Al2NP in P3m1 by PBE (remark: without LO-TO splitting) → top optical phonon 722 cm-1
PbZnSSe in P3m1 by PET-OMat-S (machine-learned potential) → energy of formation -0.52 eV/atom
Sn2GeSi in Pmm2, +2% biaxial strain in the (001) plane by PET-OMat-S (machine-learned potential) → volume 29.5 Å³/atom
MnTe in Fm-3m by PBE (remark: not the ground state) → net moment 2.22 μB/atom
Pb2SSe, sheet by PBEsol → computed band gap 1.24 eV
Sc2O3 in R-3c, -2% uniaxial strain along [0001] by PBEsol → lattice constant a 5.348 Å, lattice constant c 13.87 Å, density 3.998 g/cm³, mean distance to the nearest neighbour 2.058 Å, shortest distance from Sc to its first shell of neighbours 2.058 Å, longest distance from Sc to its first shell of neighbours 2.179 Å; vs lab value: unstrained Sc2O3 (cubic, Ia-3): density 3860 kg/m³
Al3Ga3AsP5 in P1, at 2 GPa by GLLB-SC → computed smallest direct gap 2.653 eV
Au4Y3 in R-3 by PBEsol → energy of formation -0.88 eV/atom
PdRuSi4 in R-3m, +1% biaxial strain in the (0001) plane, other dimensions held by PBE → density of states within about 0.4 eV of the Fermi level 0.363 states/eV per atom, energy relative to the unstrained cell 2.801 meV/atom, mean in-plane stress, positive in tension 2.888 GPa
HgCdS2 in P3m1, -0.75% biaxial strain in the (0001) plane by Stillinger-Weber (force field) → lowest optical phonon at the zone centre (negative if imaginary) 74.58 cm⁻¹
ScTaO4 in P21, on the lattice of YTaO4 by mBJ (remark: doubtful) → mean electron mass 3.53 m_e
Hg3Pb3STe5 in Pmmm by PBE (remark: doubtful) → density of states within about 0.4 eV of the Fermi level 0.348 states/eV per atom